First-principles data

clean α-Al2O3(0001) surface, Ti atom (bonded to 4 Br, and to 3 O of the surface) of intact adsorbed TiBr4, areal coverage of 0.73 per square nanometer by r2SCAN ΔSCF on r2SCAN+rVV10 geometries (remark: not checked against measurements; partly dissociated, with a bond stretched by over 18%; less sure for a transition metal in a compound) → Ti 2p3/2 BE shift, initial-state part (reference: Ti bonded to 4 Br in gas-phase TiBr4) 0.45 eV